{"compound": "Cs2CaZn2Se3S", "space_group": "Cm", "method": "GGA-PBEsol", "formation energy from the elements [eV per atom]": -1.22}
{"compound": "OsRuFe2P4", "space_group": "Pm", "method": "SevenNet-0 (machine-learned potential)", "remark": "doubtful: it relaxed to a cell whose proportions differ from the given one's by over 8%", "formation energy from the elements [eV per atom]": -0.55}
{"compound": "Ti2CrIr", "space_group": "P4/mmm", "method": "mBEEF", "remark": "doubtful: it includes the strain energy of another functional's geometry", "formation energy from the elements [eV per atom]": -0.53}
{"compound": "Zr5Te3S", "space_group": "Cm", "method": "r²SCAN", "formation energy from the elements [eV per atom]": -1.08}
{"compound": "A15 trimolybdenum silicide", "space_group": "Pm-3n", "method": "r²SCAN-L", "formation energy from the elements [eV per atom]": -0.27, "measured": "formation enthalpy = -116.5 kJ/mol (cubic)"}
{"compound": "ordered Mg0.2Cd0.8O", "space_group": "I4/m", "method": "vdW-DF-C09", "remark": "doubtful: it includes the strain energy of another functional's geometry", "formation energy from the elements [eV per atom]": -1.72}
{"compound": "AlPSe3", "space_group": "R3", "method": "HSE06+D3(BJ)", "remark": "doubtful: it includes the strain energy of another functional's geometry", "formation energy from the elements [eV per atom]": -0.45}
{"compound": "Mg3RuRh2Sn3", "space_group": "P-62m", "method": "GGA-PBEsol", "formation energy from the elements [eV per atom]": -0.38}
{"compound": "Sc4AgZn2Al", "space_group": "R-3m", "method": "PET-MAD-S 1.6 (machine-learned potential)", "formation energy from the elements [eV per atom]": -0.42}
{"compound": "FePd2Au", "space_group": "P4/mmm", "method": "PET-OMat-S (machine-learned potential)", "formation energy from the elements [eV per atom]": -0.11}
{"compound": "ScHfN2", "space_group": "P4/mmm", "method": "HSE", "remark": "doubtful: it includes the strain energy of another functional's geometry", "formation energy from the elements [eV per atom]": -2.00}
{"compound": "LuBiO4", "space_group": "I41/a", "method": "r²SCAN", "formation energy from the elements [eV per atom]": -2.18}
{"compound": "Sc2Te3", "space_group": "Fddd", "method": "WC", "remark": "doubtful: it includes the strain energy of another functional's geometry", "formation energy from the elements [eV per atom]": -1.26}
{"compound": "CaH4O2Br2", "space_group": "C2/m", "method": "WC", "formation energy from the elements [eV per atom]": -1.47}
{"compound": "CaMgZn2Se4", "space_group": "Amm2", "method": "LDA", "remark": "doubtful: it includes the strain energy of another functional's geometry", "formation energy from the elements [eV per atom]": -0.97}
{"compound": "SrNiF6", "space_group": "R-3m", "method": "GGA-PBEsol", "formation energy from the elements [eV per atom]": -2.45}
{"compound": "ScInLa2Se6", "space_group": "Pm", "method": "r²SCAN", "formation energy from the elements [eV per atom]": -1.74}
{"compound": "Sr2Pd2Bi3", "space_group": "C2/m", "method": "PET-MAD-S 1.6 (machine-learned potential)", "formation energy from the elements [eV per atom]": -0.65}
{"compound": "Ce2Cu2O2TeS", "space_group": "Imma", "method": "SOGGA", "remark": "doubtful: it includes the strain energy of another functional's geometry", "formation energy from the elements [eV per atom]": -1.83}
{"compound": "NaBaNb2O6", "space_group": "P4/mmm", "method": "r²SCAN", "formation energy from the elements [eV per atom]": -2.93}
{"compound": "Pt2Ni2Cu3Ru", "space_group": "I4mm", "method": "rVV10", "remark": "doubtful: it includes the strain energy of another functional's geometry", "formation energy from the elements [eV per atom]": 0.14}
{"compound": "Ti3WIr2", "space_group": "P4/mmm", "method": "PET-OMat-S (machine-learned potential)", "formation energy from the elements [eV per atom]": -0.63}
{"compound": "In2Ga2P3As", "space_group": "P3m1", "method": "PET-OMAD-S (machine-learned potential)", "formation energy from the elements [eV per atom]": -0.24}
{"compound": "Ni2CuTeS5", "space_group": "Cm", "method": "HSE06+D3(BJ)", "formation energy from the elements [eV per atom]": -0.22}